Q: What does HSEsol give for FeMnLaSi2 (1 0 0) (I-4m2, tetragonal) (thickness t = 7.9 Å)?
A: The work function is 3.8 eV.

Q: What does rVV10 give for a sheet of GaSF (Pnnm) (3 layers)?
A: The calculated smallest direct gap is 2.959 eV.

Task: estimate the DFT-r2SCAN result for Cr4MnMgSe8 (F-43m, cubic).
Answer: lattice constant a 10.69 Å

Task: estimate the DFT-HSE06 result for CuScCaSe3 (0 1 0) (P21/m, monoclinic) (thickness t = 7.7 Å).
Answer: electron affinity 3.2 eV

Task: estimate the DFT-HSE06 result for AlYCO (11-20) (P63mc, hexagonal) (thickness t = 3.4 Å).
Answer: mean distance to the nearest neighbour 1.878 Å, distance between the film's outermost nuclei 1.629 Å and shortest distance between two atoms 1.731 Å

Q: What does DFT-r2SCAN give for Au3InSb (Pmmn, orthorhombic)?
A: The formation energy is -0.1 eV/atom.

Q: What does DFT-r2SCAN give for a neutral vacancy on the copper sublattice (next to 6 Ag and 6 Cu) in Cu7Ag2 (P-31m, trigonal) (in the silver-rich limit, using a cell of 27 atoms)?
A: The formation energy is 0.7 eV.

Task: estimate the DFT-HSE06 result for silver replacing palladium (next to 2 Ge and 9 Pd) in Pd5Ge (C2/m, monoclinic) (on 1 of 30 sublattice sites).
Answer: substitution energy 0.6 eV

Task: estimate the TM result for vanadium replacing lead in PbSe2 (lead diselenide) (I4/mcm, tetragonal) (with 12.5% vanadium) (remark: doubtful: the moment doesn't fit the electron count, so bands are partly filled on this k-mesh).
Answer: calculated gap between filled and empty levels 0.000 eV

Q: What does DFT-r2SCAN give for magnesium replacing zinc (4-fold site) in Zn4Th (I4/mmm, tetragonal) (on 1 of 20 sublattice sites)?
A: The substitution energy is 0.5 eV.

Q: What does DFT-PBEsol give for Rh3Lu3LiNa2Sb3 (Imm2, orthorhombic) (remark: doubtful: the gap is so narrow that the bands may be inverted)?
A: The electron effective mass is 0.14 m_e.

Task: estimate the MACE-MPA-0 (machine-learned potential) result for gold replacing nickel in Heusler Ni2LiGe (Fm-3m, cubic) (on 1 of 16 sublattice sites).
Answer: substitution energy 0.7 eV